pristine Ni(111), ordered monolayer of the alkyne C10H18 (R-C≡CH → RCC* + ½ H2, R = octyl), 4.81 molecules/nm², 1 per cell / optB88-vdW on rev-vdW-DF2 geometries (remark: not checked against measurements) / energy change per molecule on reaction of the gas with the uncoated surface (negative if energy is released) -2.54 eV
bare tetragonal SrTiO3(001), SrO-ended, ordered monolayer of the phosphonic acid C4H11O3P (R-PO(OH)2 → RPO3H* + H*, R = butyl, H* on a surface anion), 3.3 molecules per nm², 1 per cell / optB88-vdW on rev-vdW-DF2 geometries (remark: not checked against measurements; protons moved, so the layer isn't quite the equation's product) / energy change per molecule on reaction of the gas with the uncoated surface (negative if energy is released) -3.44 eV
bare Al(111), ordered monolayer of the carboxylic acid C13H26O2 (R-COOH → RCOO* + ½ H2, R = dodecyl), 4.84 molecules per nm², 1 per cell / optB88-vdW on rev-vdW-DF2 geometries (remark: not checked against measurements; a thicker slab binds a little more weakly) / energy change per molecule on reaction of the gas with the uncoated surface (negative if energy is released) -3.24 eV
clean (110) facet of NiAl, ordered monolayer of the thiol C8H18S (R-SH → RS* + ½ H2, R = octyl), 4.33 molecules/nm², 1 per cell / BEEF-vdW on rev-vdW-DF2 geometries (remark: not checked against measurements) / energy change per molecule on reaction of the gas with the uncoated surface (negative if energy is released) -1.21 eV / work function Φ of the uncoated substrate 4.93 eV
bare monoclinic ZrO2(-111), ordered monolayer of the phosphonic acid C12H24F3O3P (R-PO(OH)2 → RPO3H* + H*, R = 12,12,12-trifluorododecyl, H* on a surface anion), 4.51 molecules per nm², 2 per cell / r²SCAN+rVV10 on rev-vdW-DF2 geometries (remark: not checked against measurements; a proton has passed between the heads, so the equation gives their average form) / energy change per molecule on reaction of the gas with the uncoated surface (negative if energy is released) -3.65 eV
pristine Ru(10-10), ordered monolayer of the amine C6H7N (R-NH2 → RNH2*, R = phenyl), 4.36 molecules/nm², 2 per cell / rev-vdW-DF2 (remark: not checked against measurements) / energy change per molecule on reaction of the gas with the uncoated surface (negative if energy is released) -1.37 eV / area-normalised energy of reaction between the uncoated substrate and the vapour (negative when exothermic) -6.0 eV/nm² / work function Φ of the uncoated substrate 5.05 eV
bare rutile SnO₂(110), ordered monolayer of the amine C8H19N (R-NH2 → RNH2*, R = octyl), 2.33 molecules/nm², 1 per cell / optB88-vdW on rev-vdW-DF2 geometries (remark: not checked against measurements; sensitive to the slab's thickness) / energy change per molecule on reaction of the gas with the uncoated surface (negative if energy is released) -2.86 eV
pristine Ag(111), ordered monolayer of the thiol C11H24OS (R-SH → RS* + ½ H2, R = 11-hydroxyundecyl), 3.97 molecules/nm², 2 per cell / rev-vdW-DF2 (remark: not checked against measurements; without the metal adatoms that real thiolates bind) / energy change per molecule on reaction of the gas with the uncoated surface (negative if energy is released) -1.63 eV / area-normalised energy of reaction between the uncoated substrate and the vapour (negative when exothermic) -6.5 eV/nm²
clean (110) facet of RuO₂, ordered monolayer of the amine C12H27N (R-NH2 → RNH2*, R = dodecyl), 3.4 molecules/nm², 2 per cell / BEEF-vdW on rev-vdW-DF2 geometries (remark: not checked against measurements; r2SCAN+rVV10's magnetism here may be an artefact; without spin, though the layer may be magnetic) / energy change per molecule on reaction of the gas with the uncoated surface (negative if energy is released) -2.11 eV
clean (110) facet of RuAl, ordered monolayer of the alcohol C12H26O (R-OH → RO* + ½ H2, R = dodecyl), 5.32 molecules/nm², 2 per cell / optB88-vdW on rev-vdW-DF2 geometries (remark: not checked against measurements; r2SCAN+rVV10's magnetism here may be an artefact) / energy change per molecule on reaction of the gas with the uncoated surface (negative if energy is released) -2.36 eV
pristine Au(111), ordered monolayer of the sulfonic acid C12H26O3S (R-SO3H → RSO3* + ½ H2, R = dodecyl), 4.58 molecules/nm², 1 per cell / BEEF-vdW on rev-vdW-DF2 geometries (remark: not checked against measurements; without the herringbone reconstruction) / energy change per molecule on reaction of the gas with the uncoated surface (negative if energy is released) -0.54 eV / work function Φ of the uncoated substrate 5.34 eV
clean (10-10) facet of GaN, ordered monolayer of the phosphonic acid C11H23O3P (R-PO(OH)2 → RPO3H* + H*, R = undec-10-enyl, H* on a surface anion), 3.04 molecules/nm², 1 per cell / rev-vdW-DF2 (remark: not checked against measurements; protons moved, so the layer isn't quite the equation's product) / energy change per molecule on reaction of the gas with the uncoated surface (negative if energy is released) -5.83 eV / area-normalised energy of reaction between the uncoated substrate and the vapour (negative when exothermic) -17.7 eV/nm²
wurtzite ZnO, clean (10-10) surface, ordered monolayer of the carboxylic acid C5H10O2 (R-COOH → RCOO* + H*, R = butyl, H* on a surface anion), 3.98 molecules/nm², 2 per cell / optB88-vdW on rev-vdW-DF2 geometries (remark: not checked against measurements) / energy change per molecule on reaction of the gas with the uncoated surface (negative if energy is released) -2.60 eV
pristine Ir(111), ordered monolayer of the thiol C12H23F3S (R-SH → RS* + ½ H2, R = 12,12,12-trifluorododecyl), 3.93 molecules/nm², 1 per cell / optB88-vdW on rev-vdW-DF2 geometries (remark: not checked against measurements; a thicker slab probably binds a little more strongly) / energy change per molecule on reaction of the gas with the uncoated surface (negative if energy is released) -3.18 eV
bare rutile TiO2(110), ordered monolayer of the thiol C6HF5S (R-SH → RS* + H*, R = pentafluorophenyl, H* on a surface anion), 3.49 molecules per nm², 2 per cell / r²SCAN+rVV10 on rev-vdW-DF2 geometries (remark: not checked against measurements; sensitive to the slab's thickness; not every molecule is bonded to the surface; protons moved, so the layer isn't quite the equation's product) / energy change per molecule on reaction of the gas with the uncoated surface (negative if energy is released) -1.21 eV
bare CoSi2(111), ending in a Si-Co-Si trilayer, ordered monolayer of the carboxylic acid C7H6O2 (R-COOH → RCOO* + ½ H2, R = phenyl), 3.28 molecules per nm², 2 per cell / rev-vdW-DF2 (remark: not checked against measurements) / energy change per molecule on reaction of the gas with the uncoated surface (negative if energy is released) -1.39 eV / area-normalised energy of reaction between the uncoated substrate and the vapour (negative when exothermic) -4.5 eV/nm² / work function Φ of the uncoated substrate 5.32 eV
clean (100) facet of TiN, ordered monolayer of C6H6O (R-OH → RO* + ½ H2, R = phenyl), 4.48 molecules/nm², 2 per cell / optB88-vdW on rev-vdW-DF2 geometries (remark: not checked against measurements) / energy change per molecule on reaction of the gas with the uncoated surface (negative if energy is released) -1.86 eV
bare rutile GeO₂(110), ordered monolayer of the thiol C8H18S (R-SH → RS* + H*, R = octyl, H* on a surface anion), 3.74 molecules/nm², 2 per cell / r²SCAN+rVV10 on rev-vdW-DF2 geometries (remark: not checked against measurements; sensitive to the slab's thickness) / energy change per molecule on reaction of the gas with the uncoated surface (negative if energy is released) -2.02 eV
bare Cu(100), ordered monolayer of the alkyne C8H6 (R-C≡CH → RCC* + ½ H2, R = phenyl), 3.94 molecules per nm², 2 per cell / r²SCAN+rVV10 on rev-vdW-DF2 geometries (remark: not checked against measurements) / energy change per molecule on reaction of the gas with the uncoated surface (negative if energy is released) -1.80 eV / work function Φ of the uncoated substrate 4.69 eV